First-principles data

Na2PbIn2O6 (C2/m), (001)-oriented surface by r²SCAN => E_surf 0.56 J m⁻²
YMgGa (P-62m), (11-20) surface by r²SCAN+rVV10 => E_surf 1.39 J m⁻²
Sc4SiSe3 (I4/mmm), (100)-oriented surface by r²SCAN => E_surf 0.62 J m⁻²
LiTaWO6 (R3), (01-12)-oriented surface by r²SCAN+rVV10 => E_surf 1.27 J m⁻²